DFT results

DFT (PBE) predicts that a (010)-oriented surface of ordered W0.6Mo0.4 in Fmmm (9.0 Å film) has a mean distance to the nearest neighbour of 2.682 Å, a distance between the film's outermost nuclei of 6.616 Å and a shortest distance between two atoms of 2.670 Å.

DFT (PBEsol) gives a (11-20)-oriented surface of HfNbCN in R3m (9.5 Å film) a mean distance to the nearest neighbour of 2.140 Å, a distance between the film's outermost nuclei of 7.941 Å and a shortest distance between two atoms of 2.086 Å.

DFT (PBE) predicts that a (11-20)-oriented surface of Li2SbNbO6 in R-3 (5.2 Å film) has a mean distance to the nearest neighbour of 1.918 Å, a distance between the film's outermost nuclei of 4.840 Å and a shortest distance between two atoms of 1.776 Å.

DFT (PBE) gives a (10-10)-oriented surface of Pd6Ge2Si in P-62m (5.8 Å film) a mean distance to the nearest neighbour of 2.488 Å, a distance between the film's outermost nuclei of 4.223 Å and a shortest distance between two atoms of 2.441 Å.